DFT results

## BaSnPbO3 (Cc)
BEEF-vdW results
formation energy referenced to the C2/c phases of BaSn2O3 and BaPb2O3: -11.27 meV atom⁻¹